With PBEsol (partly with r2SCAN force constants) + T-matrix and Boltzmann transport, we obtain for a Na_In center in cubic indium(III) oxide (In position of site symmetry C2, charge state 0, defect density 1E20/cm³) (remark: the same calculation in r2SCAN missed its lab check) a lattice thermal conductivity at 300 K with a boundary scattering length of 20 nm of 3.12 W/m-K, a lattice thermal conductivity at 300 K with a boundary scattering length of 100 nm of 4.90 W/m-K and a lattice thermal conductivity at 300 K with a boundary scattering length of 1000 nm of 7.98 W/m-K.
Calculations on an In atom (bonded to 6 O at 2.05 to 2.50 Å) in amorphous InGaZnO4 (defect-free, quenched sample 4) with r2SCAN meta-GGA (remark: such values missed their lab check, which had only other elements; a learned potential made the glass) yield a nuclear quadrupole interaction constant C_Q(¹¹⁵In) of -119 MHz and an asymmetry parameter η of the electric field gradient tensor of 0.87.
With HSE06 on r2SCAN geometries, we obtain for SiGe (F-43m) with P on 1.56% of the Ge sites (3.7×10²⁰ cm⁻³) (ordered alloy, periodic array of neutral dopants, at the undoped r2SCAN lattice, no spin-orbit coupling) (remark: this method missed its lab check) a height of the Fermi level above the valence band top of 1.214 eV, an electron optical mass of 0.333 m₀ and a Drude plasma frequency of 1.23 eV.
Calculations on the breaking of the Si-O bond in a cluster model of SiO2, Si(OH)3-OSi(OH)3, on reaction with H3PO4 in the aqueous phase (associative pathway, 3 additional explicit waters, etchant concentration 1 mol/L) with ωB97M-V/C-PCM//B3LYP-D4 (remark: this method missed its lab check; in ωB97M-V/SMD it lies below a neighboring minimum, so is no barrier from that side) yield a Gibbs free energy of the first transition state (Si-O bond formation) relative to the separated reactants at 25 °C of 45.8 kJ/mol, a Gibbs free energy change from the isolated reactants to the second transition state (hydrogen transfer) at 25 °C of 64.6 kJ/mol and a ΔG‡ for Si-O bond cleavage via TS3 measured from the separated reactants at 25 °C of 63.8 kJ/mol.
Calculations on the reaction Br* + H* → HBr(g) (recombinative desorption) at an atom of a step's edge and a top atom bonded to it (C-Br and Si-H) on otherwise H-passivated 4H-SiC(0001) surface with bilayer-high steps (2.62 nm² supercell) with transition-state theory on rev-vdW-DF2//r2SCAN+rVV10 (remark: r2SCAN+rVV10 missed its lab check on barriers; a spin crossing wasn't calculated; a structure isn't fully relaxed; its electronic state is in doubt) yield a log10 of the rate constant in s⁻¹ at 1100 °C of 6.3, a log10 of the rate constant in s⁻¹ at 1350 °C of 7.5 and a log10 of the rate constant in s⁻¹ at 1600 °C of 8.4.
With DFT-LDA, we obtain for SrTiO3 (perovskite, 4 f.u. cell, 1 Na in place of Sr, 1 F in place of O) (energetically preferred among the configurations studied, no residual stress, space group No. 8 (Cm), a ≤ b ≤ c (pseudocubic), monodomain at 0 K with strain held fixed) (remark: the same calculation in r2SCAN+rVV10 missed its lab check; functionals disagree over twofold along one direction; the cell is polar, so this may be a frozen ferroelectric's response; omits the quantum motion that keeps real SrTiO3 non-polar) a smallest eigenvalue of the static dielectric tensor of 62.7, an intermediate principal value of the static permittivity tensor of 86.7 and a largest principal static dielectric constant of 153.
With HSE06 hybrid DFT, we obtain for H_i in a-In-Ga-Zn-O (In:Ga:Zn = 2:2:1) (168-atom supercell, sample 5) (remark: a learned potential made the glass; the activation energy is too high, to judge by measurements) a percolation threshold energy for long-range hopping above the most stable site, charge state +1 of 1.43 eV.
With r2SCAN+rVV10, we obtain for a single Cu adatom on W(110) under 1.5% of biaxial tension an adatom–W bond length (shortest) at the most stable site of 2.49 Å, a h_ad at the global-minimum site (zero at the clean surface's outermost atom) of 1.84 Å, an atoms-in-molecules (AIM) charge at the lowest-energy site of -0.25 e and an abs(m_s) of the adatom from Hirshfeld partitioning, lowest-energy adsorption site of 0.00 μB.